{"formula": "TiMoSe₄", "sg": "Pmma, orthorhombic", "case": "P = 3 GPa", "xc": "PBE+D3(BJ)", "mean atomic volume [Å³ per atom]": 19.2}
{"formula": "Sr5Cr2BiO10", "sg": "I4/mmm", "xc": "r2SCAN", "computed E_g sampled on the k-grid (possibly larger than the full-zone gap, set to 0 when less than 0.1 eV) [eV]": 0.00}
{"formula": "In₃Sn", "sg": "C2/m, monoclinic", "xc": "PET-OMAD-S (machine-learned potential)", "remark": "doubtful", "mean atomic volume [Å³ per atom]": 25.8}
{"formula": "AuInSn₂", "sg": "P6̄m2, hexagonal", "xc": "r2SCAN", "heat of formation [eV per atom]": -0.02}